Calculated properties

compound; symmetry; system; functional; remark; result
Er2O2Se (0001); #164; outermost layer O, subsurface Er; r2SCAN; 4f levels left out; tensile surface stress τ averaged over in-plane directions 4.6 N/m
VRhO3; #167; random alloy; r²SCAN+U; -; formation energy per atom -1.74 eV/atom
La2O8S2Ta3; #58; -; r²SCAN with HSE06 band edges; only lower bounds; "p-type pinning energy E_pin(p) − E_VBM 0.26 eV; n-type doping limit below the CBM 0.14 eV"
Si4W3; #139; V_W^0 defect, 4e (0, 0, 0.29), W-rich environment; r2SCAN; -; formation energy E_f 3.40 eV
Ge; -; migration of the tantalum interstitial, charge state +1, unpaired electrons: 2; HSE06; -; migration energy for three-dimensional diffusion 1.13 eV
CuLuS3Sr; #63; Cu_Lu defect, defect formation energy minimized over growth conditions; r²SCAN with HSE06 band edges; further charges may be stable; midgap formation energy 0.89 eV
Si; -; Si_i–Zn_Si pair; HSE06; Zn_Si–Si_i(+1) has rearranged away from the named sites; pairing energy (EF = Ev + Eg/2, positive = bound) 3.62 eV
Cu2Ga2STe3; #5; Si_Ga defect; r²SCAN+rVV10 with HSE06 band edges; -; "number of unpaired electrons (q = +1) 0.00; number of unpaired electrons (q = 0) 1; number of unpaired electrons (q = -1) 0.00"
CaAl2O4; P21/m; Al and Ca on each other's sites, charge: 0; r2SCAN; -; E_f (close antisite pair) 4.54 eV
La3MnAlS7; P63; (10-10) surface, ending in S over S and La, from the bulk band edges; HSE06; -; ionization energy 6.27 eV
K2Mg2AsP; P4mm; P on As's site, in the growth that favours it most; r²SCAN+rVV10 with HSE06 band edges; -; midgap formation energy 0.02 eV
O8Ti3Zn2; #212; Al_Ti defect; r²SCAN with HSE06 band edges; further charges may be stable; emission linewidth at 300 K for electron capture by the 0 charge state 0.68 eV